| Compound | Case | Theory | Ni–C distance (bond broken in the reaction) [Å] | Ni-C MBO (bond broken on reaction) | Ge–H distance (bond broken in the reaction) [Å] | Ge-H MBO (bond broken on reaction) | d(Ni–H) for the bond formed by the reaction [Å] | Mayer bond index of the Ni-H bond that the reaction creates |
|---|---|---|---|---|---|---|---|---|
| product complex of the gas-phase ligand exchange Ni(CH2CHCH2)Cp + GeH4 → NiHCp + GeH3CH2CHCH2 | singlet state | ωB97X-D3(BJ) | 1.98 | 1.30 | 3.39 | 0.00 | 1.44 | 0.90 |